{"compound": "RuPt2NiAl4", "space_group": "I4/mmm", "system": "Au substituting for Ni, 1 in 4", "method": "r²SCAN", "substitution energy [eV]": 0.86}
{"compound": "rutile GeO2", "space_group": "P42/mnm", "system": "Ru substituting for Ge, 1 in 8", "method": "mBEEF", "remark": "doubtful: it includes the strain energy of another functional's geometry", "substitution energy [eV]": 2.14}
{"compound": "Ti4N2AsSb", "space_group": "P-6m2", "system": "Ge replacing As (Ge_As), 1 in 4", "method": "PET-OMat-S (machine-learned potential)", "substitution energy [eV]": 0.66}
{"compound": "wurtzite magnesium selenide", "space_group": "P6_3mc", "system": "P replacing Se (P_Se), 1 in 24", "method": "AM05", "remark": "doubtful: it includes the strain energy of another functional's geometry", "substitution energy [eV]": 3.09}
{"compound": "Ni3CuAl4", "space_group": "Im-3m", "system": "Zn substituting for Al, 1 in 16", "method": "MACE-MPA-0 (machine-learned potential)", "substitution energy [eV]": 0.61}
{"compound": "Sr5Ga9", "space_group": "R-3m", "system": "K substituting for Sr (16-fold site), 1 in 10", "method": "r²SCAN", "remark": "doubtful", "substitution energy [eV]": 1.20}
{"compound": "SrPd3P", "space_group": "C2/m", "system": "Au replacing Pd (Au_Pd) (12-fold site), 1 in 18", "method": "HSE06", "remark": "doubtful: it relaxed to a cell whose proportions differ from the given one's by over 8%", "substitution energy [eV]": 0.53}
{"compound": "La2PtSe", "space_group": "R-3m", "system": "Cl replacing Se (Cl_Se), 1 in 7", "method": "HSE06", "substitution energy [eV]": 0.35}
{"compound": "ZrNb2WN4", "space_group": "P3m1", "system": "Hf replacing Nb (Hf_Nb) (site 1 of 2), 1 in 8", "method": "HSE06", "substitution energy [eV]": -0.86}
{"compound": "In4Ga2PAs5", "space_group": "Pmm2", "system": "Sb replacing As (Sb_As) (site 3 of 5), 1 in 10", "method": "SG4", "remark": "doubtful: it includes the strain energy of another functional's geometry", "substitution energy [eV]": 0.51}
{"compound": "YPt4GaAl2", "space_group": "R-3m", "system": "Zn replacing Ga (Zn_Ga), 1 in 4", "method": "SevenNet-0 (machine-learned potential)", "substitution energy [eV]": -0.06}
{"compound": "ScIn2AlO6", "space_group": "C2/m", "system": "As replacing O (As_O) (3-fold site), 1 in 24", "method": "HSE06", "substitution energy [eV]": 6.25}
{"compound": "breyite (CaSiO3)", "space_group": "P-1", "system": "Sn substituting for Si (site 1 of 3), 1 in 6", "method": "SevenNet-l3i5+D3(BJ) (machine-learned potential)", "substitution energy [eV]": 5.04}
{"compound": "MgLa2Ga2", "space_group": "P4/mbm", "system": "Zn substituting for Ga, 1 in 12", "method": "GGA-PBEsol", "substitution energy [eV]": 0.67}
{"compound": "InGa4AlP6", "space_group": "C2", "system": "Mg replacing In (Mg_In), 1 in 4", "method": "LDA", "remark": "doubtful: it includes the strain energy of another functional's geometry", "substitution energy [eV]": 0.33}
{"compound": "rhombohedral potassium metaniobate", "space_group": "R3m", "system": "H replacing O (H_O), 1 in 21", "method": "r²SCAN", "substitution energy [eV]": 4.17}